DFT results

interstitial H at the Σ3 (112)[1-10] symmetric tilt grain boundary in L12 Al3Sc, one solute atom per 1.64 nm²; RPBE (remark: not checked against measurements); interstitial segregation energy from bulk Al₃Sc at the lowest-energy segregation site (negative if exothermic): -0.68 eV